DFT results

β-gallium oxide (space group C2/m, no. 12), N dopant on an O site next to a Ti dopant on a Ga site, in its lowest form at each charge by HSE06 (remark: the pair may not be bound; not checked against measurements) => relaxation volume in charge state +2 with the Fermi level at the valence band maximum 5.0 Å³, relaxation volume in charge state +2 with the Fermi level at the conduction band minimum 19.8 Å³, dE_f/dε_∥ ((001) biaxial strain, tension positive, charge state +2, EF = E_VBM) -211 meV/%, ∂E_form/∂ε for [100] uniaxial loading with free lateral relaxation, tensile strain positive, charge +2, Fermi energy at the VBM -101 meV/%
β-silicon nitride (space group P6_3/m, no. 176), C dopant on a N site, in its lowest form at each charge by r2SCAN (remark: not checked against measurements) => relaxation volume in charge state -1 with the Fermi level at the valence band maximum 3.7 Å³, relaxation volume in charge state -1 with the Fermi level at the conduction band minimum 1.4 Å³, dE_f/dε_∥ ((001) biaxial strain, tension positive, charge state -1, EF = E_VBM) -63 meV/%, strain derivative of the defect formation energy for uniaxial stress along [100] (tensile strain positive), charge state -1, EF at the VBM, minimum over defect orientations -48 meV/%, strain coefficient of the formation energy (tension positive) for uniaxial loading along [100] with free lateral relaxation, most positive over orientations, charge -1, Fermi level at EV 40 meV/%
wurtzite zinc oxide (space group P6_3mc, no. 186), Mg dopant on a Zn site, in its lowest form at each charge by r2SCAN (remark: not checked against measurements) => Ω_rel at q = 0 0.0 Å³, slope of the defect formation energy versus biaxial strain in the (001) plane (tensile positive) for charge state 0 -6 meV/%, formation energy change per unit tensile strain under [100] uniaxial stress, defect charge 0 -1 meV/%
fluorite-type CoSi2 (space group Fm-3m), Ti on Co's site next to a vacancy of Co, in the lowest form on its migration path by r2SCAN (remark: not checked against measurements) => defect relaxation volume 5.0 Å³
AlMo3 (space group Pm-3n, no. 223), interstitial F, another low site, F next to 1 Al and 3 Mo, 1.47 Å from the nearest ideal Al site by r2SCAN (remark: rough, from a coarse k-mesh) => defect relaxation volume 11.0 Å³
IGZO (space group P2/m, no. 10), Ir dopant on a Ga site, with its cations ordered, in its lowest form at each charge by r2SCAN (remark: not checked against measurements) => Ω_rel at q = 0 6.0 Å³
bixbyite In2O3 (space group Ia-3), C on O's site next to a vacancy of O, in the lowest form on its migration path by HSE06 (remark: depends on the cell's size; a rival form or path lies close; not checked against measurements) => Ω_rel at q = 0 8.9 Å³
cubic diamond (carbon), Al on a lattice site next to interstitial H, in its lowest form at each charge by HSE06 => Ω_rel at q = 0 12.1 Å³, (dE_f/dε_∥)_min over orientations, (001) biaxial strain, tension positive, q = 0 -652 meV/%, maximum dE_f/dε over defect orientations for biaxial tensile strain in the (001) plane, charge state 0 -573 meV/%, dE_f/dε for uniaxial stress ∥ [110] (ε > 0 in tension, q = 0, min. over orientations) -366 meV/%, maximum ∂E_form/∂ε over orientations, uniaxial tension along [110] with lateral relaxation, charge state 0 -201 meV/%
alpha-alumina, Hf dopant on an Al site next to an Al vacancy, in the lowest form on its migration path by PBEsol (remark: not checked against measurements) => relaxation volume in charge state -2 with the Fermi level at the valence band maximum 13.5 Å³, relaxation volume in charge state -2 with the Fermi level at the conduction band minimum -2.8 Å³
zinc-blende gallium phosphide, O dopant on a P site next to a Si dopant on a Ga site, in its lowest form at each charge by DD-r2SCAN (remark: the pair may not be bound; not checked against measurements) => relaxation volume in charge state +2 with the Fermi level at the valence band maximum -2.8 Å³, relaxation volume in charge state +2 with the Fermi level at the conduction band minimum -8.6 Å³, lowest (most negative or least positive) strain derivative of the formation energy among defect orientations, (001) biaxial tension, charge state +2, Fermi level at the valence band maximum -12 meV/%, largest (most positive) strain derivative of the formation energy among defect orientations, (001) biaxial tension, charge state +2, Fermi level at the valence band maximum 78 meV/%, strain derivative of the defect formation energy for uniaxial stress along [110] (tensile strain positive), charge state +2, EF at the VBM, minimum over defect orientations -17 meV/%, strain coefficient of the formation energy (tension positive) for uniaxial loading along [110] with free lateral relaxation, most positive over orientations, charge +2, Fermi level at EV 85 meV/%
monoclinic HfO2 (space group P21/c), vacancy of O next to a vacancy of O, in its lowest form at each charge by HSE06 (remark: not checked against measurements) => relaxation volume in charge state +1 with the Fermi level at the valence band maximum -2.7 Å³, relaxation volume in charge state +1 with the Fermi level at the conduction band minimum -2.7 Å³
zinc-blende GaAs (space group F-43m), interstitial Si, in the lowest form on its migration path by PBEsol (remark: the same calculation in r2SCAN missed its lab check) => relaxation volume in charge state +2 with the Fermi level at the valence band maximum 19.9 Å³, relaxation volume in charge state +2 with the Fermi level at the conduction band minimum 54.2 Å³